First-principles data

r2SCAN predicts that monoclinic DyCuGa in C2/m has a ΔEf of -0.6 eV per atom. r²SCAN+rVV10 predicts that monoclinic Bi5Zr2O12 in C2/m has a ΔEf of -2.0 eV per atom. r2SCAN gives V5Sn in Cmmm a ΔEf of -0.1 eV per atom. In the lab, Si2Te3 (P-31c) shows a formation enthalpy of -18.3 kcal/mol (mass spectrometry of vapour). r²SCAN+rVV10 predicts that trigonal silicon sesquitelluride (Si2Te3) in P-31m has a ΔEf of 0.0 eV per atom.